When YMnFeGe$_2$ (1 0 0) in #119 (5.8 Å slab) is calculated with DFT (r2SCAN), the E$_{surf}$ is 1.65 J m-2.

When Ti substituting for W (next to 4 Mo and 4 W) in NbW2Mo in F-43m (1 in 16) is calculated with hybrid DFT (HSE06), the mean density of states in a window of roughly ±0.4 eV centred on E$_F$ is 0.439 states/eV per atom.

When a neutral vacancy on the Ga sublattice (V$_{Ga}$) in Mg$_2$InGa in #123 (pure-element reservoirs, 32-atom supercell) is calculated with DFT (r2SCAN), the defect formation enthalpy ΔH$_f$ is 0.66 eV.

We ran DFT (r2SCAN) on CsTl$_2$NbTe$_4$ in #121 and found that its hole eff. mass (directional harmonic avg.) is 0.538 m₀.